First-principles data

| Compound | Case | Method | Remark | Result |
|---|---|---|---|---|
| Si vacancy near the SiO$_{2}$/4H-SiC interface, with SiO$_{2}$ on both polar faces | 5.8 Å into 4H-SiC from interface 1 (Si face, (0001), 4H-SiC/SiO$_{2}$), site bonded to 4 C | HSE | one site in one model; this method missed its lab check | Hubbard U of the defect level, U_eff, with q = -2 as the middle charge state 0.81 eV |
| an interstitial O2 molecule in amorphous InGaZnO4 of low density (4.75 g/cm³) | at a site beside a void where it rests at charge 0 as a triplet O2 molecule, with O bonded to no metal, and O bonded to no metal | HISS | a learned potential made the glass; not checked against measurements, and a related check on crystals missed; one site in one model | correlation energy U 0.39 eV |